DFT results

compound; system; theory; CBM depth below vacuum [eV]
indium phosphide; thin (110)-oriented layer, approx. thickness 8 Å, Sb instead of the outermost P; PBEsol; 3.81